Calculated properties

PET-MAD-S 1.6 (machine-learned potential) predicts that ordered Mg0.2Zn0.8S0.8Se0.2 (R3m, No. 160) has a single-crystal elastic constant C44 of 24.82 GPa.
MACE-MPA-0 (machine-learned potential) predicts that ordered ScIn0.5Al0.5O3 (R3, No. 146) has a single-crystal elastic constant C44 of 83.70 GPa, an isotropic Poisson ratio (VRH) of 0.292, a polycrystalline P-wave velocity of 7.710 km/s, an aggregate shear-wave velocity V_S of 4.177 km/s and a θ_D from the mean sound velocity of 617.2 K.
rev-vdW-DF2 gives PZO (P4mm, No. 99) (in the PbTiO3 lattice) a single-crystal elastic constant C44 of 54.63 GPa, an isotropic Poisson ratio (VRH) of 0.356, a polycrystalline P-wave velocity of 5.838 km/s, an aggregate shear-wave velocity V_S of 2.759 km/s and a θ_D from the mean sound velocity of 395.0 K.
PET-OMAD-S (machine-learned potential) predicts that ordered Si0.5Ge0.5 (R-3m, No. 166) has a single-crystal elastic constant C44 of 39.13 GPa.